{"formula": "CsYCdSe₃", "sg": "Cmcm, orthorhombic", "case": "+1% biaxial strain in the (010) plane", "xc": "AM05", "energy difference ΔE with respect to the unstrained lattice [meV/atom]": 1.247, "average in-plane stress (tensile positive) [GPa]": 0.695}
{"formula": "WCrO₄", "sg": "P4̄2₁m, tetragonal", "case": "+3% biaxial strain in the (110) plane, other dimensions held", "xc": "PET-OMat-S (machine-learned potential)", "remark": "doubtful: it relaxed to a cell whose proportions differ from the given one's by over 8%", "energy difference ΔE with respect to the unstrained lattice [meV/atom]": 31.72, "average in-plane stress (tensile positive) [GPa]": 13.94}
{"formula": "B2 NiAl", "sg": "Pm-3m", "case": "-1.5% biaxial strain in the (111) plane", "xc": "PET-MAD-S 1.6 (machine-learned potential)", "energy difference ΔE with respect to the unstrained lattice [meV/atom]": 6.209, "average in-plane stress (tensile positive) [GPa]": -5.794}
{"formula": "SnSi5Ge6", "sg": "C2", "case": "+2% biaxial strain in the (010) plane", "xc": "GFN1-xTB (tight binding)", "energy difference ΔE with respect to the unstrained lattice [meV/atom]": 6.123, "average in-plane stress (tensile positive) [GPa]": 2.022}